DFT results

## gas-phase reaction InH2(NEt2) → InH3 + EtN=CHMe
ωB97M-V//PBE0-D3(BJ) results
remark: not checked against measurements
activation enthalpy at 298 K (one step): 121.9 kJ/mol
Gibbs energy of activation at 298 K and 1 bar (one step): 125 kJ/mol
Gibbs energy of activation at 500 K and 1 bar (one step): 127 kJ/mol
Gibbs energy of activation at 700 K and 1 bar (one step): 128 kJ/mol

## gas-phase reaction Zn(iPr)2 + H2O → Zn(iPr)(OH) + C3H8
ωB97M-V//PBE0-D3(BJ) results
remark: not checked against measurements; the barrier from the reactants' complex may be much higher
activation enthalpy at 298 K (one step, from separated reactants): 75.0 kJ/mol
Gibbs energy of activation at 298 K and 1 bar (one step, from separated reactants): 119 kJ/mol
Gibbs energy of activation at 500 K and 1 bar (one step, from separated reactants): 150 kJ/mol
Gibbs energy of activation at 700 K and 1 bar (one step, from separated reactants): 181 kJ/mol

## gas-phase reaction TeH(vinyl) → Te + C2H4
PBE0-D3(BJ) results
remark: not checked against measurements; the products need a change of spin
activation enthalpy at 298 K (one step): 122.0 kJ/mol
activation entropy at 298 K and 1 bar (one step): -12 J/(mol K)

## gas-phase reaction Ga(tBu)3 + H2O → Ga(tBu)2(OH) + isobutane
PBE0-D3(BJ) results
remark: not checked against measurements; the barrier from the reactants' complex may be much higher
activation enthalpy at 298 K (one step, from separated reactants): 33.3 kJ/mol
activation entropy at 298 K and 1 bar (one step, from separated reactants): -155 J/(mol K)

## gas-phase reaction ZnH(SiH3) → Zn + SiH4
CCSD(T)//PBE0-D3(BJ) results
remark: not checked against measurements
activation enthalpy at 298 K (one step): 274.3 kJ/mol

## gas-phase reaction MoCp2H2 + NH3 → MoCpH2(NH2) + CpH
ωB97M(2)//PBE0-D3(BJ) results
remark: not checked against measurements; the saddle lies below the separated products; the barrier from the reactants' complex may be much higher
activation enthalpy at 298 K (one step, from separated reactants): 217.2 kJ/mol

## Rh(acac)(cod) + SiH4 → RhH(SiH3)(acac)(cod) (oxidative addition, gas phase), acac: acetylacetonate, cod: 1,5-cyclooctadiene
r2SCAN-D4//ωB97X-D3(BJ) results
remark: the same calculation in ωB97M-V missed its lab check on activation energies
activation enthalpy at 298 K (from separated reactants, singlet path): 22.2 kJ/mol

## gas-phase addition of HCl to MoOF4 to form Mo(OH)ClF4
PBE0-D3(BJ)//ωB97X-D3(BJ) results
remark: not checked against measurements
activation enthalpy at 298 K (from separated reactants, singlet path): 96.8 kJ/mol

## gas-phase reaction GaH2(OEt) → GaH + EtOH
ωB97M(2)//PBE0-D3(BJ) results
remark: not checked against measurements
activation enthalpy at 298 K (one step): 239.4 kJ/mol

## reaction CpNi(C3H5)(g) + SiH2Cl2(g) → CpNiH(g) + SiHCl2CH2CHCH2(g)
ωB97M-V//ωB97X-D3(BJ) results
remark: not checked against measurements; part of the path wasn't followed, so the barrier may be higher
activation enthalpy at 298 K (from separated reactants, singlet path): 75.6 kJ/mol

## gas-phase ligand exchange between Ga(CH3)3 and SiH(CH3)3 to form GaH(CH3)2 and Si(CH3)4
ωB97M-V//ωB97X-D3(BJ) results
remark: not checked against measurements
activation enthalpy at 298 K (from separated reactants, singlet path): 114.6 kJ/mol

## the gas-phase reaction BH2(NMe2) → BH3 + MeN=CH2
ωB97M(2)//ωB97M-V results
remark: not checked against measurements; the saddle lies below the separated products
activation enthalpy at 298 K (one step): 235.3 kJ/mol

## gas-phase reaction Y(iPr)3 → YH(iPr)2 + propene
ωB97M(2)//PBE0-D3(BJ) results
remark: not checked against measurements; the saddle lies below the separated products
activation enthalpy at 298 K (one step): 59.2 kJ/mol

## the gas-phase reaction Hf(CH3)2Cp2 + cyclo[NHSiH2NHSiH2] → Hf(cyclo[NSiH2NHSiH2])(CH3)2Cp + CpH, second reactant: a molecular model of a silazane ring of two Si; surface modeled: silicon nitride
ωB97M-V//ωB97X-D3(BJ) results
remark: not checked against measurements; a structure keeps a stray imaginary mode
activation enthalpy at 298 K (from separated reactants, singlet path): 123.2 kJ/mol

## the gas-phase reaction TaCl4(NHiPr) → TaHCl4 + HN=CMe2
ωB97M(2)//PBE0-D3(BJ) results
remark: not checked against measurements; the saddle lies below the separated products
activation enthalpy at 298 K (one step): 153.8 kJ/mol

## gas-phase reaction BiH2(OiPr) → BiH3 + Me2CO
ωB97M(2)//PBE0-D3(BJ) results
remark: not checked against measurements
activation enthalpy at 298 K (one step): 198.0 kJ/mol

## gas-phase reaction Rh(iPr-amd)(C2H4)2 + NH3 → Rh(NH2)(C2H4)2 + HiPr-amd, iPr-amd: N,N'-diisopropylacetamidinato
r2SCAN-D4//PBE0-D3(BJ) results
remark: not checked against measurements; the saddle lies below the separated products; the barrier from the reactants' complex may be much higher
activation enthalpy at 298 K (one step, from separated reactants): -7.3 kJ/mol

## the gas-phase reaction Si(CH3)3(OCH3) + HOSiH2OSiH2OH → Si(CH3)3(OSiH2OSiH2OH) + CH3OH, path: proton relay through the neighboring OH; second reactant: a molecular model of a pair of neighbouring silanols; surface modeled: silica
r2SCAN-D4//ωB97X-D3(BJ) results
remark: not checked against measurements; the direct proton transfer may be lower
activation enthalpy at 298 K (from separated reactants, singlet path): 101.1 kJ/mol

## gas-phase reaction ZrCl3(NHtBu) → ZrCl3(NH2) + Me2C=CH2
ωB97M(2)//PBE0-D3(BJ) results
remark: not checked against measurements
activation enthalpy at 298 K (one step): 259.9 kJ/mol

## the gas-phase ligand exchange WO2Cl2 + Zn(C2H5)2 → WO2(C2H5)Cl + Zn(C2H5)Cl
PBE0-D3(BJ)//ωB97X-D3(BJ) results
remark: not checked against measurements
activation enthalpy at 298 K (from separated reactants, singlet path): -3.1 kJ/mol

## gas-phase formation of MoO2(NH2NH)F and HF from MoO2F2 and N2H4 by protonolysis
PBE0-D3(BJ)//ωB97X-D3(BJ) results
remark: the same calculation in ωB97M-V missed its lab check on activation energies; the saddle lies below the separated products
activation enthalpy at 298 K (from separated reactants, singlet path): 0.9 kJ/mol

## the gas-phase oxidative addition Ir(acac)(CO)2 + SiH2Cl2 → Ir(SiH2Cl)(acac)Cl(CO)2, acac: acetylacetonate
r2SCAN-D4//ωB97X-D3(BJ) results
remark: the same calculation in ωB97M-V missed its lab check on activation energies; part of the path wasn't followed, so the barrier may be higher
activation enthalpy at 298 K (from separated reactants, singlet path): 70.0 kJ/mol

## insertion SiH3N(CH3)2(g) + SiF2(g) → CH3N(CH3)SiH2SiHF2(g)
PW6B95-D3(BJ)//ωB97X-D3(BJ) results
remark: the same calculation in ωB97M-V missed its lab check on activation energies
activation enthalpy at 298 K (from separated reactants, singlet path): 55.2 kJ/mol

## gas-phase formation of SiHCl(CH3)2 and CH4 from SiH(CH3)3 and HCl by protonolysis
r2SCAN-D4//ωB97X-D3(BJ) results
remark: the same calculation in ωB97M-V missed its lab check on activation energies
activation enthalpy at 298 K (from separated reactants, singlet path): 130.1 kJ/mol

## the gas-phase reaction WF6 + Si(OH)(CH3)(OSiH3)2 → W(OSi(CH3)(OSiH3)2)F5 + HF, second reactant: a molecular model of a silanol beside a methyl; surface modeled: a low-k organosilicate
r2SCAN-D4//ωB97X-D3(BJ) results
remark: not checked against measurements
activation enthalpy at 298 K (from separated reactants, singlet path): 38.8 kJ/mol

## gas-phase reaction Al(CH3CH(CH3)O)(N(CH3)2)2 → Al(CH3CH(CH2)O)(N(CH3)2) + HN(CH3)2
RPBE//PBE0-D3(BJ) results
remark: the same calculation in ωB97M-V missed its lab check on main-group barriers
activation enthalpy at 298 K (one step): 147.6 kJ/mol

## the gas-phase reaction WOF4 + H2 → W(O)HF3 + HF
ωB97M-V//PBE0-D3(BJ) results
remark: not checked against measurements
activation enthalpy at 298 K (one step, from separated reactants): 163.7 kJ/mol
Gibbs energy of activation at 298 K and 1 bar (one step, from separated reactants): 196 kJ/mol
Gibbs energy of activation at 500 K and 1 bar (one step, from separated reactants): 220 kJ/mol
Gibbs energy of activation at 700 K and 1 bar (one step, from separated reactants): 244 kJ/mol

## protolytic cleavage of a ligand from WCl6 by (CH3)2NNH2 yielding W(CH3N(CH3)NH)Cl5 and HCl in the gas phase
r2SCAN-D4//ωB97X-D3(BJ) results
remark: the same calculation in ωB97M-V missed its lab check on activation energies
activation enthalpy at 298 K (from separated reactants, singlet path): 66.6 kJ/mol

## the gas-phase reaction TaHI4 → TaI3 + HI
PBE0-D3(BJ)//ωB97M-V results
remark: not checked against measurements; the saddle lies below the separated products; the products need a change of spin
activation enthalpy at 298 K (one step): 219.7 kJ/mol

## gas-phase reaction Mo(acac)3 + H2 → MoH(acac)2 + Hacac, acac: acetylacetonato
r2SCAN-D4//PBE0-D3(BJ) results
remark: not checked against measurements; the saddle lies below the separated products; oxidative addition wasn't searched
activation enthalpy at 298 K (one step, from separated reactants): 130.3 kJ/mol

## gas-phase reaction SiH2(NMe2)2 → SiH3(NMe2) + MeN=CH2
ωB97M-V//PBE0-D3(BJ) results
remark: not checked against measurements
activation enthalpy at 298 K (one step): 294.7 kJ/mol
Gibbs energy of activation at 298 K and 1 bar (one step): 298 kJ/mol
Gibbs energy of activation at 500 K and 1 bar (one step): 299 kJ/mol
Gibbs energy of activation at 700 K and 1 bar (one step): 301 kJ/mol

## the gas-phase reaction Ca(OiPr)2 → CaH(OiPr) + Me2CO
PBE0-D3(BJ)//ωB97M-V results
remark: not checked against measurements; the saddle lies below the separated products
activation enthalpy at 298 K (one step): 123.0 kJ/mol